1. Cs4BiNbBr12 [R-3m]: r²SCAN volume 37.9 Å³ per atom
2. 1T-SnS2: PBE+D3(BJ) volume 22.6 Å³ per atom
3. Si5GeSn4 [#1]: PET-OMat-S (machine-learned potential) volume 26.3 Å³ per atom
4. TiTaAlC [P63mc]: GGA-PBE volume 14.2 Å³ per atom
5. GaAl3B4N4As4 [#187]: PBE+D3(BJ) volume 15.1 Å³ per atom
6. NiPt [R-3m]: GGA-PBEsol volume 13.0 Å³ per atom
7. Li3ZnSn [R3m]: GGA-PBE volume 17.0 Å³ per atom
8. GaIn2Sb3 [#156]: AM05 volume 33.4 Å³ per atom